DFT results

| Compound | System | Method | Remark | Isotropic hf interaction constant a of ⁶⁹Ga [MHz] | Axial hyperfine coupling constant b of ⁶⁹Ga (with A∥ = a + 2b) [MHz] |
|---|---|---|---|---|---|
| wurtzite GaN | substitutional Rh impurity at the Ga site (RhGa), charge +1, spin 1/2, about C1 symmetry, nucleus: Ga with 4 N at 1.93 to 1.94 Å, 3.27 Å from the atom with the most spin | PBEsol on HSE06 geometries | the isotropic part lacks core polarization | 36.6 | 4.37 |